DFT results

r²SCAN gives an O atom (bonded to 3 In and 1 Ga; 3.79 Å from the defect) at interstitial H (charge -1; as a hydroxyl; nearest metals Ga at 2.3 Å, In at 2.8 Å, In at 2.9 Å, In at 3.2 Å and In at 3.3 Å) in amorphous InGaZnO4 (remark: not checked against measurements; a learned potential made the glass; it may ionize in a larger cell; metals trap two of the electrons, and in HSE06 such forms are almost never as stable as charge +1; without the cell's charged background, about 0.2 eV higher per unit of positive charge; with the core hole its sign may differ) an initial-state oxygen 1s core-electron binding energy minus its mean value in the film without defects of 0.12 eV and an initial-state oxygen 1s core-electron binding energy minus that of the same atom without the defect of 0.06 eV.